{"compound": "TiNbCrN3", "space_group": "P3m1", "method": "revTPSS", "volume [Å³ per atom]": 9.7}
{"compound": "TaNb3C4", "space_group": "P-6m2", "system": "+0.8% biaxial strain in the (0001) plane", "method": "DFT-PBE", "volume [Å³ per atom]": 13.4}
{"compound": "W2Ta3", "space_group": "Fmmm", "system": "-3% uniaxial strain along [100]", "method": "DFT-PBEsol", "volume [Å³ per atom]": 16.6}
{"compound": "CaFe2S4", "space_group": "I41/amd", "system": "at 3 GPa", "method": "DFT-PBE", "volume [Å³ per atom]": 17.4}